{"compound": "Rb4Ba6Ni5Ir5O30", "space_group": "P-3m1", "method": "r2SCAN meta-GGA", "volume [Å³/atom]": 13.6}